First-principles data

compound & symmetry & system & theory & result & experiment \\
\hline
Zr₂Ta₃Ge₄ & Pnma, no. 62 & - & r²SCAN & density 10.78 g/cm3; energy relative to competing phases -52 meV per atom; cohesion energy 6.32 eV per atom; DOS at E_F 0.40 per eV per atom & - \\
CaSc2Rh4Ge3 & P-4m2 & - & r²SCAN & density 7.08 g/cm3; energy relative to competing phases 285 meV per atom; cohesion energy 5.03 eV per atom; DOS at E_F 0.57 per eV per atom & - \\
Fe₂Ni₃ & I4/mmm, no. 139 & - & r²SCAN & density 8.66 g/cm3; energy relative to competing phases 31 meV per atom; cohesion energy 4.74 eV per atom; DOS at E_F 0.62 per eV per atom & - \\
Sn₅V₃O₁₂F & P6₃/m, no. 176 & - & r²SCAN & density 4.77 g/cm3; energy relative to competing phases 143 meV per atom; cohesion energy 5.09 eV per atom & - \\
Ba₃Mn₂S₆ & I4/mmm, no. 139 & - & r²SCAN & density 4.22 g/cm3; energy relative to competing phases 31 meV per atom; cohesion energy 4.50 eV per atom; DOS at E_F 0.34 per eV per atom & - \\
Sn₂Ge₄Te₇ & R3̄m, no. 166 & - & r2SCAN+rVV10 & density 6.31 g/cm3; energy relative to competing phases 27 meV per atom; cohesion energy 3.24 eV per atom; DOS at E_F 0.40 per eV per atom & - \\
rock-salt LuBi & Fm-3m & - & r2SCAN+rVV10 & density 10.87 g/cm3; cohesion energy 4.50 eV per atom; DOS at E_F 0.115 per eV per atom & - \\
ZrGe₂ & Cmcm, no. 63 & - & r2SCAN+rVV10 & density 7.24 g/cm3; energy relative to competing phases -61 meV per atom; cohesion energy 5.36 eV per atom; DOS at E_F 0.26 per eV per atom & - \\
Cu2RuO5 & I4mm & - & r2SCAN+U+rVV10 & density 4.01 g/cm3; energy relative to competing phases 142 meV per atom & - \\
Pt₁₁GaS₂₄ & R3̄, no. 148 & - & rev-vdW-DF2 & density 7.63 g/cm3; energy relative to competing phases 7 meV per atom; DOS at E_F 0.16 per eV per atom & - \\
Ni2InO4 & Fd-3m & - & r²SCAN & density 6.43 g/cm3; energy relative to competing phases 63 meV per atom; cohesion energy 4.63 eV per atom; DOS at E_F 0.45 per eV per atom & - \\
MnP-type VAs & - & spin-paired calculation & r²SCAN & density 6.90 g/cm3; cohesion energy 4.34 eV per atom; DOS at E_F 0.407 per eV per atom & VAs (Pnma): density 6.28 g/cm³ \\
TiIrSn & F-43m & - & r²SCAN & density 10.11 g/cm3; energy relative to competing phases 57 meV per atom; DOS at E_F 0.87 per eV per atom & - \\
Er₂Ti₂O₇ pyrochlore & - & - & r²SCAN & density 7.14 g/cm3; energy relative to competing phases -8 meV per atom & density 7000 kg/m³ \\
Heusler Ni2TiGa & Fm-3m & - & GGA-PBEsol & density 7.95 g/cm3; energy relative to competing phases -35 meV per atom; DOS at E_F 0.88 per eV per atom & - \\
rhombohedral LaGaO₃ & - & - & r2SCAN+rVV10 & density 7.26 g/cm3; cohesion energy 6.17 eV per atom & LaGaO3 (perovskite, Pnma): density 7.208 g/cm³ (from unit-cell volume) \\
Lu₇ScTa₈O₃₂ & C2, no. 5 & - & r2SCANh & density 9.25 g/cm3; energy relative to competing phases 5 meV per atom & - \\
epsilon-Ti₂N & - & - & r²SCAN & density 4.95 g/cm3; energy relative to competing phases -50 meV per atom; cohesion energy 6.18 eV per atom; DOS at E_F 0.45 per eV per atom & density 4.913 g/cm³ (X-ray density) \\
Rb₂AgVSe₄ & Fddd, no. 70 & - & r2SCAN+rVV10 & density 4.43 g/cm3; energy relative to competing phases -28 meV per atom; cohesion energy 3.57 eV per atom & - \\
TlAg7Cd4Ge4S16 & P1 & - & r2SCANh & density 4.90 g/cm3; energy relative to competing phases 28 meV per atom & - \\
YSc₂N₃ & C2/m, no. 12 & - & r²SCAN & density 4.90 g/cm3; energy relative to competing phases 57 meV per atom; cohesion energy 6.47 eV per atom & - \\
Cu2CdSiS4 & Pmn21 & - & r²SCAN & density 4.30 g/cm3; energy relative to competing phases -17 meV per atom; cohesion energy 3.81 eV per atom & density 4.258 g/cm³ (wurtz-stannite, 300 K, X-ray) \\
Pd₄ZnAl₃ & R3̄m, no. 166 & - & r²SCAN & density 8.41 g/cm3; energy relative to competing phases 21 meV per atom; cohesion energy 4.40 eV per atom; DOS at E_F 0.33 per eV per atom & - \\
NeTa₅₄ & P4̄m2, no. 115 & spin-paired calculation & r²SCAN & density 16.40 g/cm3; cohesion energy 7.69 eV per atom; DOS at E_F 1.118 per eV per atom & - \\
Ba₃Ag₃Cd₂ & Cmcm, no. 63 & - & r²SCAN & density 6.26 g/cm3; energy relative to competing phases 25 meV per atom; cohesion energy 2.40 eV per atom; DOS at E_F 0.75 per eV per atom & - \\
La₃GaO₆ & Cmc2₁, no. 36 & - & r2SCAN+rVV10 & density 6.18 g/cm3; energy relative to competing phases 2 meV per atom; cohesion energy 6.67 eV per atom & - \\
La₆WO₁₂ & R3̄, no. 148 & - & r²SCAN & density 6.59 g/cm3; energy relative to competing phases -14 meV per atom; cohesion energy 6.96 eV per atom & - \\
Zr2CuAl & Fm-3m & - & r²SCAN & density 6.17 g/cm3; energy relative to competing phases 99 meV per atom; cohesion energy 4.99 eV per atom; DOS at E_F 0.24 per eV per atom & - \\
Dy₂Rh₂In & Immm, no. 71 & - & r²SCAN & density 10.21 g/cm3; energy relative to competing phases 20 meV per atom; DOS at E_F 0.55 per eV per atom & - \\
Zr₂RuRh & Fm3̄m, no. 225 & - & r²SCAN & density 9.18 g/cm3; energy relative to competing phases 55 meV per atom; cohesion energy 6.52 eV per atom; DOS at E_F 0.79 per eV per atom & - \\
Tb(SeO3)F & P21/m & - & r²SCAN & density 4.98 g/cm3; energy relative to competing phases 15 meV per atom & - \\
CaMg₂Si₂ & P4/mmm, no. 123 & - & r²SCAN & density 2.26 g/cm3; energy relative to competing phases 45 meV per atom; cohesion energy 3.29 eV per atom; DOS at E_F 0.28 per eV per atom & - \\